Simulation summary

r2SCAN+rVV10 gives Ag2InGaTe4 (I-42m) a principal EFG component Vzz at the Ag site of -2.92 ×10²¹ V/m², a silver electric field gradient (EFG) asymmetry parameter of 0.00, a principal EFG component Vzz at the In site of 2.75 ×10²¹ V/m², an indium electric field gradient (EFG) asymmetry parameter of 0.00, an In quadrupolar coupling magnitude of 51.4 MHz and a highest zero-field quadrupole resonance frequency of the In nuclei of 8.56 MHz. r2SCAN+rVV10 gives Na2LiZnBr5 (Cmc21) a principal EFG component Vzz at the Li site of 0.059 ×10²¹ V/m², a lithium electric field gradient (EFG) asymmetry parameter of 0.32, a Li quadrupolar coupling magnitude of 0.057 MHz, a highest zero-field quadrupole resonance frequency of the Li nuclei of 0.029 MHz, a principal EFG component Vzz at the Zn site of -1.90 ×10²¹ V/m² and a zinc electric field gradient (EFG) asymmetry parameter of 0.25. r²SCAN predicts that FeNi2Al4 (R-3m) has a principal EFG component Vzz at the Fe site of -4.05 ×10²¹ V/m², an iron electric field gradient (EFG) asymmetry parameter of 0.34, a principal EFG component Vzz at the Ni site of 1.10 ×10²¹ V/m², a nickel electric field gradient (EFG) asymmetry parameter of 0.52, a Ni quadrupolar coupling magnitude of 4.32 MHz and a highest zero-field quadrupole resonance frequency of the Ni nuclei of 2.26 MHz. r²SCAN predicts that Y2PdSi3 (P6/mmm) has a principal EFG component Vzz at the Pd site of 5.42 ×10²¹ V/m², a palladium electric field gradient (EFG) asymmetry parameter of 0.00, a Pd quadrupolar coupling magnitude of 86.4 MHz, a highest zero-field quadrupole resonance frequency of the Pd nuclei of 25.9 MHz, a principal EFG component Vzz at the Si site of 1.51 ×10²¹ V/m² and a silicon electric field gradient (EFG) asymmetry parameter of 0.79. r2SCAN+rVV10 gives C18H13F3INO2 (P-1) a principal EFG component Vzz at the N site of -9.60 ×10²¹ V/m², a nitrogen electric field gradient (EFG) asymmetry parameter of 0.26, a N quadrupolar coupling magnitude of 4.74 MHz, a highest zero-field quadrupole resonance frequency of the N nuclei of 3.87 MHz, a principal EFG component Vzz at the I site of 119 ×10²¹ V/m² and an iodine electric field gradient (EFG) asymmetry parameter of 0.13. r²SCAN predicts that PbGe2O6 (P-31m) has a principal EFG component Vzz at the Pb site of -5.64 ×10²¹ V/m², a lead electric field gradient (EFG) asymmetry parameter of 0.00, a principal EFG component Vzz at the Ge site of 1.87 ×10²¹ V/m², a germanium electric field gradient (EFG) asymmetry parameter of 0.00, a Ge quadrupolar coupling magnitude of 8.88 MHz and a highest zero-field quadrupole resonance frequency of the Ge nuclei of 1.48 MHz. r2SCAN+U+rVV10 predicts that FeSeBr7 (Pc) has a principal EFG component Vzz at the Fe site of 1.23 ×10²¹ V/m², an iron electric field gradient (EFG) asymmetry parameter of 0.50, a principal EFG component Vzz at the Se site of -17.9 ×10²¹ V/m² and a selenium electric field gradient (EFG) asymmetry parameter of 0.25. r2SCAN+rVV10 predicts that KTl2In3Cl6 (C2/m) has a principal EFG component Vzz at the K site of 0.62 ×10²¹ V/m², a potassium electric field gradient (EFG) asymmetry parameter of 0.29, a K quadrupolar coupling magnitude of 0.900 MHz, a highest zero-field quadrupole resonance frequency of the K nuclei of 0.457 MHz, a principal EFG component Vzz at the Tl site of -1.97 ×10²¹ V/m² and a thallium electric field gradient (EFG) asymmetry parameter of 0.04. r²SCAN gives Nb2Ru3In2 (R-3m) a principal EFG component Vzz at the Nb site of 9.44 ×10²¹ V/m², a niobium electric field gradient (EFG) asymmetry parameter of 0.00, a Nb quadrupolar coupling magnitude of 73.1 MHz, a highest zero-field quadrupole resonance frequency of the Nb nuclei of 12.2 MHz, a principal EFG component Vzz at the In site of -6.71 ×10²¹ V/m² and an indium electric field gradient (EFG) asymmetry parameter of 0.00. r²SCAN predicts that Y2Rh4Ge3 (Cmce) has a principal EFG component Vzz at the Y site of 2.51 ×10²¹ V/m² and an yttrium electric field gradient (EFG) asymmetry parameter of 0.89. r²SCAN gives LuB6O9(OH)3 (R3c) a principal EFG component Vzz at the Lu site of -9.68 ×10²¹ V/m², a lutetium electric field gradient (EFG) asymmetry parameter of 0.00, a Lu quadrupolar coupling magnitude of 817 MHz, a highest zero-field quadrupole resonance frequency of the Lu nuclei of 175 MHz, a principal EFG component Vzz at the H site of 3.63 ×10²¹ V/m² and a hydrogen electric field gradient (EFG) asymmetry parameter of 0.13. r2SCAN+rVV10 gives Ta2PdS6 (C2/m) a principal EFG component Vzz at the Ta site of -15.9 ×10²¹ V/m², a tantalum electric field gradient (EFG) asymmetry parameter of 0.56, a Ta quadrupolar coupling magnitude of 1221 MHz and a highest zero-field quadrupole resonance frequency of the Ta nuclei of 253 MHz. r2SCAN+rVV10 predicts that Na2AgSb (Cmcm) has a principal EFG component Vzz at the Na site of -0.51 ×10²¹ V/m², a sodium electric field gradient (EFG) asymmetry parameter of 0.81, a Na quadrupolar coupling magnitude of 1.29 MHz, a highest zero-field quadrupole resonance frequency of the Na nuclei of 0.711 MHz, a principal EFG component Vzz at the Ag site of -17.4 ×10²¹ V/m² and a silver electric field gradient (EFG) asymmetry parameter of 0.39. r2SCAN+rVV10 predicts that CrTaSe4 (P2/m) has a principal EFG component Vzz at the Cr site of 2.37 ×10²¹ V/m², a chromium electric field gradient (EFG) asymmetry parameter of 0.79, a Cr quadrupolar coupling magnitude of 8.60 MHz, a highest zero-field quadrupole resonance frequency of the Cr nuclei of 4.73 MHz, a principal EFG component Vzz at the Ta site of 12.9 ×10²¹ V/m² and a tantalum electric field gradient (EFG) asymmetry parameter of 0.99. r²SCAN gives Sc12PdIn3 (P4/mmm) a principal EFG component Vzz at the Pd site of 6.74 ×10²¹ V/m², a palladium electric field gradient (EFG) asymmetry parameter of 0.00, a Pd quadrupolar coupling magnitude of 108 MHz and a highest zero-field quadrupole resonance frequency of the Pd nuclei of 32.3 MHz. r2SCAN+rVV10 gives Rb2Mg3SiAs4 (C222) a principal EFG component Vzz at the Rb site of -2.41 ×10²¹ V/m², a rubidium electric field gradient (EFG) asymmetry parameter of 0.83, a Rb quadrupolar coupling magnitude of 7.78 MHz, a highest zero-field quadrupole resonance frequency of the Rb nuclei of 4.31 MHz, a principal EFG component Vzz at the Si site of 0.145 ×10²¹ V/m² and a silicon electric field gradient (EFG) asymmetry parameter of 0.07. r²SCAN gives Y2RhIr (P4/mmm) a principal EFG component Vzz at the Y site of -2.26 ×10²¹ V/m², an yttrium electric field gradient (EFG) asymmetry parameter of 0.45, a principal EFG component Vzz at the Rh site of -0.58 ×10²¹ V/m² and a rhodium electric field gradient (EFG) asymmetry parameter of 0.00. r²SCAN gives Mg5NiPd2In2 (P4/mbm) a principal EFG component Vzz at the Pd site of -5.88 ×10²¹ V/m², a palladium electric field gradient (EFG) asymmetry parameter of 0.51, a Pd quadrupolar coupling magnitude of 93.8 MHz, a highest zero-field quadrupole resonance frequency of the Pd nuclei of 26.9 MHz, a principal EFG component Vzz at the In site of 5.19 ×10²¹ V/m² and an indium electric field gradient (EFG) asymmetry parameter of 0.43. r2SCAN+U gives Rb2ZnPu3O12 (P-1) a principal EFG component Vzz at the Rb site of -0.40 ×10²¹ V/m², a rubidium electric field gradient (EFG) asymmetry parameter of 0.72, a Rb quadrupolar coupling magnitude of 1.31 MHz, a highest zero-field quadrupole resonance frequency of the Rb nuclei of 0.707 MHz, a principal EFG component Vzz at the Zn site of -1.52 ×10²¹ V/m² and a zinc electric field gradient (EFG) asymmetry parameter of 0.71. r²SCAN predicts that TlSr4Al2O9 (I4/mmm) has a principal EFG component Vzz at the Tl site of -55.8 ×10²¹ V/m², a thallium electric field gradient (EFG) asymmetry parameter of 0.00, a principal EFG component Vzz at the Al site of 2.01 ×10²¹ V/m², an aluminum electric field gradient (EFG) asymmetry parameter of 0.00, an Al quadrupolar coupling magnitude of 7.14 MHz and a highest zero-field quadrupole resonance frequency of the Al nuclei of 2.14 MHz. r2SCAN+rVV10 predicts that Cs2CaInSb2 (Ibam) has a principal EFG component Vzz at the Sb site of 21.5 ×10²¹ V/m², an antimony electric field gradient (EFG) asymmetry parameter of 0.95, a Sb quadrupolar coupling magnitude of 282 MHz and a highest zero-field quadrupole resonance frequency of the Sb nuclei of 75.2 MHz. r2SCAN+rVV10 gives K5AgO2S (P4/mmm) a principal EFG component Vzz at the Ag site of -26.1 ×10²¹ V/m², a silver electric field gradient (EFG) asymmetry parameter of 0.00, a principal EFG component Vzz at the O site of 8.73 ×10²¹ V/m², an oxygen electric field gradient (EFG) asymmetry parameter of 0.00, an O quadrupolar coupling magnitude of 5.40 MHz and a highest zero-field quadrupole resonance frequency of the O nuclei of 1.62 MHz. r²SCAN gives LaCu2Sn2 (P21/m) a principal EFG component Vzz at the La site of 4.17 ×10²¹ V/m², a lanthanum electric field gradient (EFG) asymmetry parameter of 0.02, a La quadrupolar coupling magnitude of 20.8 MHz and a highest zero-field quadrupole resonance frequency of the La nuclei of 4.46 MHz. r²SCAN gives CaTi2WO8 (C2/m) a principal EFG component Vzz at the Ca site of -2.92 ×10²¹ V/m², a calcium electric field gradient (EFG) asymmetry parameter of 0.78, a Ca quadrupolar coupling magnitude of 2.88 MHz, a highest zero-field quadrupole resonance frequency of the Ca nuclei of 0.577 MHz, a principal EFG component Vzz at the Ti site of 6.52 ×10²¹ V/m² and a titanium electric field gradient (EFG) asymmetry parameter of 0.24. r2SCAN+rVV10 predicts that C14H13N3O2S (P-1) has a principal EFG component Vzz at the S site of 16.9 ×10²¹ V/m², a sulfur electric field gradient (EFG) asymmetry parameter of 0.85, a S quadrupolar coupling magnitude of 28.4 MHz and a highest zero-field quadrupole resonance frequency of the S nuclei of 15.8 MHz. r²SCAN gives La4Co2Ni (I-42d) a principal EFG component Vzz at the La site of -6.14 ×10²¹ V/m², a lanthanum electric field gradient (EFG) asymmetry parameter of 0.84, a La quadrupolar coupling magnitude of 30.6 MHz, a highest zero-field quadrupole resonance frequency of the La nuclei of 6.06 MHz, a principal EFG component Vzz at the Co site of -8.02 ×10²¹ V/m² and a cobalt electric field gradient (EFG) asymmetry parameter of 0.42. r²SCAN gives HfTa8Nb2 (C2/m) a principal EFG component Vzz at the Hf site of 4.36 ×10²¹ V/m², a hafnium electric field gradient (EFG) asymmetry parameter of 0.27, a Hf quadrupolar coupling magnitude of 355 MHz, a highest zero-field quadrupole resonance frequency of the Hf nuclei of 75.5 MHz, a principal EFG component Vzz at the Nb site of 1.64 ×10²¹ V/m² and a niobium electric field gradient (EFG) asymmetry parameter of 0.14. r2SCAN+U+rVV10 predicts that NaFe2(SO3)2(OH)·H2O (P-1) has a principal EFG component Vzz at the Na site of -1.20 ×10²¹ V/m², a sodium electric field gradient (EFG) asymmetry parameter of 0.35, a Na quadrupolar coupling magnitude of 3.02 MHz and a highest zero-field quadrupole resonance frequency of the Na nuclei of 1.54 MHz. r²SCAN predicts that Zr3Mn2Fe (P4/mmm) has a principal EFG component Vzz at the Mn site of 0.04 ×10²¹ V/m². r²SCAN gives Sc4AuGeC (Cmcm) a principal EFG component Vzz at the Ge site of -2.65 ×10²¹ V/m², a germanium electric field gradient (EFG) asymmetry parameter of 0.30, a Ge quadrupolar coupling magnitude of 12.6 MHz, a highest zero-field quadrupole resonance frequency of the Ge nuclei of 2.08 MHz, a principal EFG component Vzz at the C site of 0.49 ×10²¹ V/m² and a carbon electric field gradient (EFG) asymmetry parameter of 0.08. r2SCAN+rVV10 gives LaICl2 (P21/m) a principal EFG component Vzz at the La site of 3.61 ×10²¹ V/m², a lanthanum electric field gradient (EFG) asymmetry parameter of 0.69, a La quadrupolar coupling magnitude of 18.0 MHz, a highest zero-field quadrupole resonance frequency of the La nuclei of 3.66 MHz, a principal EFG component Vzz at the I site of -8.19 ×10²¹ V/m² and an iodine electric field gradient (EFG) asymmetry parameter of 0.94. r²SCAN predicts that FeGa4Al (I4/mcm) has a principal EFG component Vzz at the Al site of -4.57 ×10²¹ V/m², an aluminum electric field gradient (EFG) asymmetry parameter of 0.00, an Al quadrupolar coupling magnitude of 16.2 MHz and a highest zero-field quadrupole resonance frequency of the Al nuclei of 4.86 MHz.